First-principles data

Al2 C2 Gd1 Lu5 [P4/mmm] | r2SCAN | volume 21.5 Å³/atom
O5 Pb1 Sb2 Tl2 [Cm], spin-unpolarized | vdW-DF-cx | volume 21.3 Å³/atom
Au1 Hf1 Rb1 Te3 [P-1] | r2SCAN+rVV10 | density 7.46 g/cm³ | energy above competing phases -15 meV/atom | cohesive energy 4.02 eV/atom
Cs2 F6 Pd1 [P-3m1] | r2SCAN+rVV10 | density 5.05 g/cm³ | energy above competing phases -102 meV/atom | cohesive energy 3.66 eV/atom
Ag1 F7 V1 [C2] | r2SCAN+U | density 3.70 g/cm³ | energy above competing phases 8 meV/atom
As1 F9 Pb1 [C2/c] | r2SCAN | volume 15.0 Å³/atom
TlMnCrSe3 [Cmcm] | r2SCAN | largest atomic moment 3.99 μB | magnetisation 0.00 T | size of the spin polarisation at Fermi level 0.0 % | lead of parallel spins over the best other order -85 meV per magnetic atom
K4 S5 [Cm] | HSEsol | theoretical band gap 2.68 eV